Formula, System, Method, Remark, Segregation energy from its most stable site in bulk Mo (negative if bound) [eV]
Si diffusion along the Σ5 (001) twist grain boundary in bcc Mo, -, RPBE, the same calculation in r2SCAN missed its lab check, -0.87
C diffusion along the coincidence interface of Mo(110) with bcc Ta(110), "matched at 9:8 surface cells, rotated by 19.5°, Ta strained by 1.1% and 1.1%", DFT (r2SCAN), "this method missed its lab check; an idealized interface; metastable, as the host can rebuild around the defect; the defect probably lies lower away from the interface; an atom of the conductor has entered the other material", -1.41
O diffusion along the coincidence interface of Mo(110) with two sheets of graphene, "matched at 16:22 surface cells, rotated by 6.2°, graphene strained by -0.1% and -2.6%", RPBE+D4, the same calculation in r2SCAN missed its lab check; an idealized interface; its electronic state is unsure; its dispersion energy is unsure, -3.38
O diffusion along the coincident-site Mo(110)/TiN(111) heterointerface (N-terminated TiN), "14:13 coincidence cell, rotation angle 0.8°, TiN strained by 0.2% and -2.7%", DFT (r2SCAN), this method missed its lab check; an idealized interface, -2.16